Computed values

crystal & symmetry & case & method & remark & magnetization M [μB per atom] \\
\hline
IrCoPbO6 & P-31m & - & LDA & - & 0.04 \\
Rh7Co2 & P-31m & (10-10) surface, 7.9 Å film & HSE06 & not the ground state & 1.01 \\
FePtNi2 & I4/mmm, no. 139 & - & BEEF-vdW & - & 1.13 \\
TiMn2O6(10-10) surface & P-31m, no. 162 & 8.3 Å thick & PBEsol+U & not the ground state & 0.67 \\
Ba3Fe2SnO9 & P-3m1, no. 164 & - & rSCAN & - & 0.53 \\
VFe2Ni3 & P4/mmm, no. 123 & - & PBEsol & - & 1.04 \\
α-Gd2S3(001) surface & - & 7.5 Å thick & r²SCAN & - & 2.80 \\
Cs2RuCl6(110) surface & Fm-3m, no. 225 & 3.6 Å thick & HSE06 & - & 0.22 \\
Sc2FeC2(001) surface & C2/m, no. 12 & 10.8 Å thick & PBEsol & - & 0.13 \\
Ni4Cu3(100) surface & I4/mmm, no. 139 & 3.7 Å thick & r²SCAN & - & 0.45 \\
NpTe & Fm-3m, no. 225 & - & PBEsol+SOC & - & 1.90 \\
TmVO4(110) surface & I4_1/amd, no. 141 & 5.0 Å thick & r²SCAN & - & 0.33 \\